Calculated properties

a free-standing (100) film of 3 cation layers cut from tetragonal (P42/nmc) Hf0.5Zr0.5O2, indexed on a 3.6 × 3.6 × 5.2 Å cell, Hf and Zr in alternate planes, bare; r²SCAN on r²SCAN+rVV10 geometries (remark: not checked against measurements; the film left that phase as it relaxed, and what it became depends on the search); surface excess energy per unit area relative to the parent crystal, averaged over both sides: 1.484 J/m^2; relative energy with the bulk monoclinic (P21/c) phase set to zero: 1258.7 meV per cation; absolute electrostatic potential energy difference between the vacuum regions on either side of the slab: 0.10 eV
freestanding ZrO2 membrane with (001) faces and 6 cation layers, derived from the polar oIII polymorph (Pca2_1), polar axis: c, substitution: O → NH, number per face per cell: 2, cell area: 27 Å², face labels: by as-cut polarization; one-shot HSE06 on r²SCAN+rVV10 orbitals and geometries (remark: not checked against measurements; the film left that phase as it relaxed, and what it became depends on the search); surface excess energy per unit area, averaged over the top and bottom surfaces and referenced to the crystal and free NH3 and H2O at 0 K: 2.672 J/m^2; energy above the monoclinic bulk (space group P21/c), with NH3 and H2O referenced to the free molecules at 0 K: 804.3 meV per cation
freestanding HfO2 membrane with (011) faces and 4 cation layers, derived from the polar oIII polymorph (Pca2_1), polar c axis, bare surfaces; r²SCAN on r²SCAN+rVV10 geometries (remark: not checked against measurements; includes the effect of the field from its faces' net charge; it may have no barrier to the lower form; only metastable); surface excess energy per unit area relative to the parent crystal, averaged over both sides: 1.870 J/m^2; relative energy with the bulk monoclinic (P21/c) phase set to zero: 1145.3 meV per cation
(0001)-cut slab of B4 (wurtzite, P63mc) AlN with 6 cationic layers and vacuum on both sides, 2×2 slab, Cl⁻ on the positive side and H⁺ on the negative side, each at a coverage of 4 per 33 Å²; r²SCAN on r²SCAN+rVV10 geometries (remark: not checked against measurements; unsure, as the film's gap is nearly or fully closed in r2SCAN+rVV10; includes the effect of the field from its faces' net charge); surface excess energy per unit area relative to the parent crystal and gaseous HCl at 0 K, averaged over both sides: 0.561 J/m^2; energy relative to bulk wurtzite (P63mc) and isolated HCl at 0 K: 97.3 meV per cation; reaction energy ΔE per +/− charge pair deposited on the surfaces of the adsorbate-free slab, with HCl as reactant (negative if downhill): -3.401 eV